Computed values

## rhombohedral Ca₂N (space group R3̄m)
r2SCAN+D4 results
enthalpy of formation: -0.90 eV per atom

## cubic PrB₆ (space group Pm3̄m)
revPBE results
enthalpy of formation: -0.47 eV per atom

## C11b Hf₂Cu
revPBE results
enthalpy of formation: -0.16 eV per atom

## hexagonal Ca₅(PO₄)₃F (space group P6₃/m)
PBEsol results
enthalpy of formation: -3.08 eV per atom
experiment: formation enthalpy = -13843 kJ/mol for Ca10(PO4)6F2, or -3.416 eV/atom (apatite)